Simulation summary

AlN, Ge incorporated on the Al sublattice neighboring S incorporated on the N sublattice / HSE06 / complex binding energy (Ge$_{Al}^{•}$ + S$_{N}^{•}$ ⇌ (Ge$_{Al}$–S$_{N}$)$^{••}$, energy cost of separating the pair) -0.66 eV / complex binding energy (Ge$_{Al}$′ + S$_{N}^{•}$ ⇌ (Ge$_{Al}$–S$_{N}$)$^{×}$, energy cost of separating the pair) 1.11 eV / complex binding energy (Ge$_{Al}$′ + S$_{N}^{×}$ ⇌ (Ge$_{Al}$–S$_{N}$)′, energy cost of separating the pair) 1.11 eV / complex binding energy (Ge$_{Al}$′ + S$_{N}^{×}$ + e⁻ ⇌ (Ge$_{Al}$–S$_{N}$)′′, energy cost of separating the pair) 1.19 eV
beta-Si$_{3}$N$_{4}$ in P6$_{3}$/m, #176, H interstitial neighboring a H interstitial / r2SCAN / complex binding energy (H$_{i}^{•}$ + H$_{i}^{•}$ ⇌ (H$_{i}$–H$_{i}$)$^{••}$, energy cost of separating the pair) -0.83 eV / complex binding energy (H$_{i}$′ + H$_{i}^{•}$ ⇌ (H$_{i}$–H$_{i}$)$^{×}$, energy cost of separating the pair) 3.19 eV / complex binding energy (H$_{i}$′ + H$_{i}$′ ⇌ (H$_{i}$–H$_{i}$)′′, energy cost of separating the pair) -0.36 eV
MgO, Na incorporated on the Mg sublattice neighboring Sc incorporated on the Mg sublattice / HSE06 / complex binding energy (E$_{F}$ at the VBM, energy cost of separating the pair) 0.23 eV / complex binding energy (E$_{F}$ at midgap, energy cost of separating the pair) 0.51 eV / complex binding energy (E$_{F}$ at the CBM, energy cost of separating the pair) 0.24 eV / complex binding energy (neutral defects, energy cost of separating the pair) 6.50 eV
sapphire (Al$_{2}$O$_{3}$), F incorporated on the O sublattice neighboring N incorporated on the O sublattice / HSE06 / complex binding energy (E$_{F}$ at midgap, energy cost of separating the pair) 0.73 eV / complex binding energy (E$_{F}$ at the CBM, energy cost of separating the pair) -0.06 eV / complex binding energy (neutral defects, energy cost of separating the pair) 5.84 eV
β-Ga2O3 in C2/m, C on O's site next to a vacancy of O / HSE06 / complex binding energy (C$_{O}^{×}$ + V$_{O}^{••}$ ⇌ (C$_{O}$–V$_{O}$)$^{••}$, energy cost of separating the pair) 0.56 eV / complex binding energy (C$_{O}^{×}$ + V$_{O}^{×}$ ⇌ (C$_{O}$–V$_{O}$)$^{×}$, energy cost of separating the pair) 0.49 eV / complex binding energy (C$_{O}$′′ + V$_{O}^{×}$ ⇌ (C$_{O}$–V$_{O}$)′′, energy cost of separating the pair) 0.68 eV
cubic Y$_{2}$O$_{3}$ in Ia$\bar{3}$, #206, missing O atom neighboring a H interstitial / r2SCAN / complex binding energy (V$_{O}^{••}$ + H$_{i}^{•}$ ⇌ (V$_{O}$–H$_{i}$)$^{•••}$, energy cost of separating the pair) -0.49 eV / complex binding energy (V$_{O}^{×}$ + H$_{i}$′ ⇌ (V$_{O}$–H$_{i}$)′, energy cost of separating the pair) 0.07 eV / complex binding energy (V$_{O}$′ + H$_{i}$′ ⇌ (V$_{O}$–H$_{i}$)′′, energy cost of separating the pair) -0.13 eV
sinoite (Si$_{2}$N$_{2}$O), Al incorporated on the Si sublattice neighboring C incorporated on the N sublattice / r2SCAN / complex binding energy (Al$_{Si}^{×}$ + C$_{N}^{×}$ ⇌ (Al$_{Si}$–C$_{N}$)$^{×}$, energy cost of separating the pair) -0.09 eV / complex binding energy (Al$_{Si}$′ + C$_{N}^{×}$ ⇌ (Al$_{Si}$–C$_{N}$)′, energy cost of separating the pair) -0.37 eV / complex binding energy (Al$_{Si}$′ + C$_{N}$′ ⇌ (Al$_{Si}$–C$_{N}$)′′, energy cost of separating the pair) -1.48 eV
monoclinic ZrO$_{2}$, Sc incorporated on the Zr sublattice neighboring Ti incorporated on the Zr sublattice / HSE06 (remark: the host may rearrange around Sc_Zr–Ti_Zr(+1)) / complex binding energy (Sc$_{Zr}^{×}$ + Ti$_{Zr}^{•}$ ⇌ (Sc$_{Zr}$–Ti$_{Zr}$)$^{•}$, energy cost of separating the pair) 0.11 eV